Computed values

transition state in the aqueous cleavage of the Si-O bond of Si(CH3)3-OH (a cluster model of a low-k organosilicate) by HF with H3O⁺, 3 further explicit waters, etchant at 1 mol/L, its parts already together, direct path with no adduct; at this point: Si-F forms, Si-O breaks and 3 H transfers
functional: ωB97M-V/SMD//B3LYP-D4
Wiberg bond index of the Si–O bond to the leaving group: 0.43
charge of the central Si in Knizia's intrinsic atomic orbital scheme: 1.54 e
IAO charge on the leaving O: -0.70 e
Si-F WBO (bond being formed): 0.19

first intermediate in the aqueous cleavage of the Si-O bond of Si(OH)2-O in the ring Si(OH)2O(SiH2O)3 (a cluster model of SiO2) by water (helped by H3PO4), 3 further explicit waters, etchant at 1 mol/L, associative path; at this point: adduct
functional: ωB97M-V/SMD//B3LYP-D4
Wiberg bond index of the Si–O bond to the leaving group: 0.58
charge of the central Si in Knizia's intrinsic atomic orbital scheme: 1.86 e
IAO charge on the leaving O: -1.02 e